According to PBEsol, orthorhombic BaAu₂InS₄ (barium gold indium sulfide) in I222 has a lowest optical phonon at the zone centre (negative if imaginary) of 43.14 cm⁻¹.

At the HSE06 level, tetragonal Ti-Co-Pt compound TiCo₂Pt in P4/mmm (-2.25% biaxial strain in the (001) plane) (remark: doubtful) shows a density of states within about 0.2 eV of the Fermi level of 0.244 states/eV per atom, a spin polarisation near the Fermi level of -64.99 % and a largest spin moment on one atom of 1.656 μB.

According to HSE06, orthorhombic Ag-Cu-Al compound AgCu₃Al₄ in Cmmm has a volume of 14.4 Å³/atom.

According to r²SCAN, tetragonal V₄MoC₄ (vanadium molybdenum carbide) in I4/m has a lowest optical phonon at the zone centre (negative if imaginary) of 129.2 cm⁻¹.

According to r²SCAN, Mg3Cu2In in P4/mmm (+1.5% biaxial strain in the (001) plane) has a lowest optical phonon at the zone centre (negative if imaginary) of 64.91 cm⁻¹.

According to PBEsol, tetragonal Ag-In compound AgIn in P4/nmm (remark: doubtful) has a mean Fermi velocity of 10.34 10⁵ m/s.

At the r²SCAN level, tetragonal Ba-Sr-Cu compound BaSrCu₂ in P4/mmm shows a volume of 28.2 Å³/atom.

According to PET-OMAD-S (machine-learned potential), Ca4SSe3 in P4/mmm has an energy of formation of -2.09 eV/atom.